Crystal & Space group & System & Functional & Remark & Isotropic hyperfine coupling constant of ¹⁷⁷Hf [MHz] & Axial part (A∥ − A_iso)/2 of the ¹⁷⁷Hf hyperfine tensor [MHz] \\
\hline
monoclinic hafnium(IV) oxide & P2_1/c & defect pair of a fluorine-for-oxygen substitution and a tin-for-hafnium substitution, charge 0, spin 1/2, on the O site with 3 Hf at a mean 2.08 Å, about C1 symmetry, nucleus: Hf with 7 O at 2.01 to 2.29 Å, 3.84 Å from the atom with the most spin & r2SCAN on HSE06 geometries & this charge is never the stable one; the isotropic part lacks core polarization & 6.67 & 0.50 \\